Crystal & System & Theory & Remark & Energy of the heaped or upright form less the flat-lying form [eV] \\
\hline
Ir_6 on TiN(111) whose next N layer is fully replaced by NH & unreacted with the surface & RPBE & the same calculation in r2SCAN+rVV10 missed its lab check; a lower flat form between the capping groups may have been missed; a larger cell may hold a lower, longer shape; an idealized termination & -1.10 \\
a 6-atom Al cluster on bare GaN(10-10) & unreacted with the surface & r²SCAN+rVV10 & this method missed its lab check; a larger cell may hold a lower, longer shape; the flat form isn't level & 0.84 \\
a 5-atom Sn cluster on Ti(0001) & unreacted with the surface & PBEsol & the same calculation in r2SCAN+rVV10 missed its lab check; the program warned about an electronic state; the slab's magnetism may be an artefact & 0.76 \\
clean MgO(100) surface with an adsorbed Rh_6 cluster & unreacted with the surface & rev-vdW-DF2 & the same calculation in r2SCAN+rVV10 missed its lab check; the program warned about an electronic state & -2.36 \\
clean TaC(100) surface with an adsorbed Ir_4 cluster & unreacted with the surface & r²SCAN+rVV10 & this method missed its lab check & 0.44 \\
a 6-atom Rh cluster on Cu(111) & unreacted with the surface & PBEsol & the same calculation in r2SCAN+rVV10 missed its lab check; the program warned about an electronic state & 1.18 \\
a 2-atom Ir cluster on Mo(110) & unreacted with the surface & r²SCAN+rVV10 & this method missed its lab check & 4.28 \\
Ni_2 cluster on monolayer WSe$_2$ & unreacted with the surface & rev-vdW-DF2 & the same calculation in r2SCAN+rVV10 missed its lab check; an atom lies within the surface; the flat form isn't level & 1.01 \\
4-atom Ta cluster on bare θ-TaN(0001), ending in Ta & unreacted with the surface & r²SCAN+rVV10 & this method missed its lab check; the program warned about an electronic state; the slab's magnetism may be an artefact & 1.71 \\
a 4-atom W cluster on monolayer h-BN & unreacted with the surface & HSE06+D3(BJ)//r²SCAN+rVV10 & the same calculation in r2SCAN+rVV10 missed its lab check; the flat form isn't level & 0.13 \\
Ir_5 on clean β-Si$_3$N$_4$(0001) & unreacted with the surface & PBEsol & the same calculation in r2SCAN+rVV10 missed its lab check; the surface is metastable, as it has a lower form; the flat form isn't level & 0.19 \\
Rh_n cluster (n = 5) adsorbed on a 1T-phase SnS$_2$ monolayer & unreacted with the surface & r²SCAN+rVV10 & this method missed its lab check; a much lower form may have been missed; rests on an intact structure that is metastable against reacting with the surface; the flat form isn't level & -1.29 \\
6-atom W cluster on the Pt(111) surface & unreacted with the surface & RPBE & the same calculation in r2SCAN+rVV10 missed its lab check; rests on an intact structure that is metastable against reacting with the surface & -0.03 \\
6-atom Ti cluster on the Ta(110) surface & unreacted with the surface & PBEsol & the same calculation in r2SCAN+rVV10 missed its lab check & 1.47 \\
4-atom Ag cluster on hydroxylated α-Al$_2$O$_3$(0001), with 15.3 bridging OH per nm² & unreacted with the surface & HSE06+D3(BJ)//r²SCAN+rVV10 & the same calculation in r2SCAN+rVV10 missed its lab check; the flat form isn't level & -0.07 \\
Mo_4 on clean β-Mo$_2$N(001) & unreacted with the surface & RPBE & the same calculation in r2SCAN+rVV10 missed its lab check & 1.44 \\
Cu_6 on low-temperature (α) cristobalite SiO$_2$(101), 4.9 F·nm⁻² & unreacted with the surface & HSE06+D3(BJ)//r²SCAN+rVV10 & the same calculation in r2SCAN+rVV10 missed its lab check & 0.19 \\
Co_n cluster (n = 5) adsorbed on a 1T-phase HfS$_2$ monolayer & unreacted with the surface & rev-vdW-DF2 & the same calculation in r2SCAN+rVV10 missed its lab check; rests on an intact structure that is metastable against reacting with the surface; the program warned about an electronic state; the flat form isn't level & 1.32 \\
clean ZrN(100) surface with an adsorbed Ru_6 cluster & unreacted with the surface & PBEsol & the same calculation in r2SCAN+rVV10 missed its lab check; the flat form isn't level & -1.07 \\
Al6 cluster on Al(111) & unreacted with the surface & RPBE & the same calculation in r2SCAN+rVV10 missed its lab check; a larger cell may hold a lower, longer shape & 0.44 \\
Ir_3 cluster on monolayer WS$_2$ & unreacted with the surface & PBEsol & the same calculation in r2SCAN+rVV10 missed its lab check & -0.95 \\
clean IrO$_2$(110) surface with an adsorbed Ru_4 cluster & unreacted with the surface & PBEsol & the same calculation in r2SCAN+rVV10 missed its lab check; the thin slab distorts & 1.47 \\
a 6-atom Sn cluster on bare Si(100), with buckled dimers (p(2×2)) & unreacted with the surface & rev-vdW-DF2 & the same calculation in r2SCAN+rVV10 missed its lab check; a larger cell may hold a lower, longer shape; the flat form isn't level & 0.74 \\
a 5-atom Cu cluster on bare AlN(10-10) & unreacted with the surface & PBEsol & the same calculation in r2SCAN+rVV10 missed its lab check & 0.39 \\